Formula & Case & Method & Remark & Result \\
\hline
Y–I pair (neutral atoms, isolated) & lowest electronic state found, classical scattering by the repulsive part of the potential, Y striking I at rest, by laboratory energy & scalar-relativistic r2SCAN & not checked against measurements & nuclear stopping cross section at 170 eV 484 eV Å²; nuclear stopping cross section at 510 eV 879 eV Å²; nuclear stopping cross section at 1701 eV 1570 eV Å²; nuclear stopping cross section at 5102 eV 2500 eV Å² \\
Be–Na pair (neutral atoms, isolated) & lowest electronic state found, classical scattering by the repulsive part of the potential, Na striking Be at rest, by laboratory energy & scalar-relativistic r2SCAN & not checked against measurements & nuclear stopping cross section at 355 eV 193 eV Å²; nuclear stopping cross section at 1065 eV 283 eV Å²; nuclear stopping cross section at 3551 eV 318 eV Å²; nuclear stopping cross section at 10653 eV 299 eV Å² \\